A vacancy of Ga next to interstitial H in InGaZnO4 (P2/m) (Ga and Zn ordered in rows, charge -2, atom: O with 1 Ga at 1.81 Å and 2 Zn at 1.90 to 2.02 Å, 2.1 Å from the defect) was studied in r2SCAN ΔSCF (remark: such values missed their lab check), where its O 1s core-level shift relative to the same site in the perfect crystal equals -1.75 eV, its O 1s BE shift referenced to the mean over O sites in the pristine host equals -1.49 eV, its O 1s initial-state CLS vs. the equivalent site in defect-free bulk equals -1.75 eV and its final-state contribution to the O 1s core-level shift relative to the same site in the perfect crystal equals 0.00 eV.